La at the coincidence interface of Cu(111) with N-terminated TiN(111), most stable site, one solute atom per 0.66 nm², matched at 4:3 surface cells, rotated by 30°, TiN strained by -2.4% and -2.4% by DFT (r2SCAN) (remark: an idealized interface, with no sites tried inside the TiN; the two sides sheared, so it depends on the coverage) → minimum La-N distance from the solute 2.34 Å, minimum La-Cu distance from the solute 2.64 Å, minimum La-Ti distance from the solute 3.18 Å, La solute charge from Bader analysis 1.44 e, Voronoi volume of the La solute 13.1 Å³